Simulation summary

HfPb2Si3N8 (space group C2, No. 5) by PBEsol (remark: doubtful: the cell and its end members may not have kept one structure) → energy relative to the composition-weighted average of Pb3Si3N8 and Hf3Si3N8 in their C2 forms -21.03 meV/atom